DFT results

DFT (PBEsol) run on Sr₂MoAlO₆ (No. 225), Ta-for-Mo substitution (TaMo), 1 in 4 finished: mean density of states in a window of roughly ±0.4 eV centred on E_F = 0.313 states/eV per atom, DOS spin polarization near E_F = 51.60 %, cell spin magnetic moment = 2.763 μ_B, maximum atom-resolved spin moment = 0.525 μ_B
MVS run on Mg₃IrCu (No. 63) finished: mean density of states in a window of roughly ±0.2 eV centred on E_F = 0.363 states/eV per atom
PET-OMat-S (machine-learned potential) run on MgMnF₄ (001) surface (No. 15), 3.6 Å film finished: surface formation energy = 0.46 J m⁻²
PET-OMat-S (machine-learned potential) run on Ru₂Co₂CuAl₅ (No. 123), neutral Ru antisite on the Al site (RuAl) (next to 6 Al, 4 Cu and 4 Ru), 40-atom cell, from the pure elements finished: ΔE_f = 1.76 eV
N12-SX run on InPbClI₂ (No. 63), isolated sheet, 3 layers finished: E_vac − E_CBM = 2.73 eV
r2SCAN meta-GGA run on In5Ga2P7 (R3m), Ge substituting for Ga (site 2 of 2), 1 in 6 (remark: doubtful: the moment doesn't fit the electron count, so bands are partly filled on this k-mesh) finished: cell spin magnetic moment = 0.750 μ_B, maximum atom-resolved spin moment = 0.101 μ_B
HSE06 hybrid DFT run on palladium(II) hexafluoropalladate(IV) (No. 150), (10-10) surface, 6.3 Å film finished: computed direct band gap = 0.722 eV
MACE-MPA-0 (machine-learned potential) run on Mg₇Sc₇P₂Se₁₂ (No. 1), far pair finished: E_int of the pair (< 0 for attraction) = 0.180 eV
r2SCAN+rVV10 run on V3Cr4 (R3m) finished: computed bandgap = 0.00 eV
HSE06 hybrid DFT run on Pd₆Sn₂Si, film with its surfaces parallel to the (10-10) planes, about 12 Å thick (on the ordered crystal's own axes), with Ni for the outermost Pd finished: electron work function = 4.57 eV
HSEsol run on PdAgSn₂, film with its surfaces parallel to the (11-20) planes, about 10 Å thick, with Bi for the outermost Sn finished: mean density of states in a window of roughly ±0.2 eV centred on E_F = 0.324 states/eV per atom
HSEsol run on A15 Nb₃Pt, Sr-for-Nb substitution (SrNb), 1 in 24 finished: mean density of states in a window of roughly ±0.4 eV centred on E_F = 0.686 states/eV per atom
r2SCAN0 run on MgCdZn₄Te₆ (No. 156), neutral Te vacancy defect (VTe) (site 1 of 6), 48-atom cell finished: computed widest gap in the density of states around E_F = 2.333 eV, computed energy of the lowest unoccupied state relative to the highest occupied state = 2.333 eV
DFT-LDA run on CaTl3 (Pm-3m), (111) surface, 22.0 Å film finished: electron work function = 3.80 eV
HSE06 hybrid DFT run on caesium hydride (10-10) surface (No. 194), 7.4 Å film finished: vertical distance between the film's topmost and bottommost nuclei = 5.750 Å, shortest interatomic distance d_min = 3.003 Å
DFT (PBEsol) run on MgAuF₅ (No. 2), neutral F vacancy defect (VF) (site 2 of 3), 28-atom cell finished: cell spin magnetic moment = 1 μ_B, maximum atom-resolved spin moment = 0.438 μ_B
PBEsol+D3(BJ) run on m-gallium monotelluride, Hg-for-Ga substitution (HgGa) (site 1 of 3), 1 in 18 (remark: doubtful) finished: cell spin magnetic moment = 0.191 μ_B, maximum atom-resolved spin moment = 0.017 μ_B
DFT (PBEsol) run on Co₂Al₅ (No. 194), Ga-for-Co substitution (GaCo) (12-fold site), 1 in 8 finished: substitutional energy = 2.50 eV
HSE06+D3(BJ) run on Ti2Sn2SSe7 (P3m1), neutral S-on-Se antisite (site 7 of 7), 36-atom cell, from the pure elements (remark: doubtful: it includes the strain energy of another functional's geometry) finished: ΔE_f = -0.19 eV
DFT (PBEsol) run on tetragonal strontium titanium trioxide, H-for-O substitution (HO) (6-fold site), 1 in 24 (remark: doubtful) finished: cell spin magnetic moment = 0.454 μ_B, maximum atom-resolved spin moment = 0.059 μ_B
optB88-vdW run on Tl₂HgSnTe₄ (100) surface (No. 121), 8.4 Å film (remark: doubtful: it includes the strain energy of another functional's geometry) finished: surface formation energy = 0.30 J m⁻²
r2SCAN meta-GGA run on Ag4CuNi4 (C2/m) finished: ΔE_f = 0.16 eV per atom
MGGAC run on delafossite ScAgO₂ (11-20) surface (No. 166), 6.4 Å film finished: computed direct band gap = 2.816 eV
optB88-vdW run on Pd₄PtNiGe₃ (No. 1), neutral Ge vacancy defect (VGe) (site 1 of 3), 27-atom cell finished: mean density of states in a window of roughly ±0.4 eV centred on E_F = 0.406 states/eV per atom